Rh2LaB2 [No. 139] by DFT (PBEsol) => bulk elastic modulus 135 GPa
ordered Rb2Ba0.5Sr0.5ThO4 [No. 12] by r2SCAN meta-GGA => bulk elastic modulus 65 GPa
ordered MgTe0.25Se0.5S0.25 [No. 25] by r²SCAN+rVV10 => bulk elastic modulus 49 GPa
Zr3Hf4BiO16 [No. 1] by r2SCAN meta-GGA => bulk elastic modulus 189 GPa
rhombohedral LaOF [R-3m] by r2SCAN meta-GGA => bulk elastic modulus 119 GPa
Cd(OH)Cl [P63mc] by r²SCAN+rVV10 => bulk elastic modulus 51 GPa
AlGa2Mn5 [No. 139] by r2SCAN meta-GGA => bulk elastic modulus 72 GPa
CdSb2O6 [No. 62] by r²SCAN+rVV10 => bulk elastic modulus 164 GPa